Simulation summary

When a nearest-neighbor $\mathrm{La_{Al}}$–$\mathrm{Ge_{Al}}$ pair in corundum (aluminum oxide) (charge 0, spin 1/2, about C1 symmetry, nucleus: O with 2 Al at 1.81 to 1.94 Å, 1 Ge at 1.98 Å and 1 La at 2.15 Å, 1.98 Å from the atom with the most spin) is calculated with HSE06 hybrid DFT (remark: this charge is never the stable one), the smallest-magnitude principal value of the ¹⁷O hyperfine tensor is -27.7 MHz, the principal component of A(¹⁷O) with the second-largest magnitude is -27.8 MHz, the principal component of A(¹⁷O) with the largest absolute value is -60.0 MHz and the core-polarisation term of the isotropic ¹⁷O HFCC is 8.19 MHz.
We ran HSE06 hybrid DFT on a nearest-neighbor $\mathrm{Sr_{Hf}}$–$\mathrm{C_{O}}$ pair in monoclinic hafnia (P2$_{1}$/c, No. 14) (charge -1, spin 1/2, on the O site with 3 Hf at a mean 2.08 Å, about C1 symmetry, nucleus: O with 1 C at 1.47 Å and 3 Hf at 2.19 to 2.24 Å, 1.47 Å from the atom with the most spin) and found that its smallest-magnitude principal value of the ¹⁷O hyperfine tensor is 0.62 MHz, its principal component of A(¹⁷O) with the second-largest magnitude is 2.51 MHz, its principal component of A(¹⁷O) with the largest absolute value is -31.9 MHz and its core-polarisation term of the isotropic ¹⁷O HFCC is 7.73 MHz.
When Mo on Zr's site in monoclinic ZrO2 (P21/c) (charge -1, spin 3/2, about C1 symmetry, nucleus: O with 3 Zr at 2.09 to 2.16 Å, 2.73 Å from the atom with the most spin) is calculated with HSE06 hybrid DFT, the smallest-magnitude principal value of the ¹⁷O hyperfine tensor is -8.95 MHz, the principal component of A(¹⁷O) with the second-largest magnitude is -9.19 MHz, the principal component of A(¹⁷O) with the largest absolute value is -14.0 MHz and the core-polarisation term of the isotropic ¹⁷O HFCC is 1.13 MHz.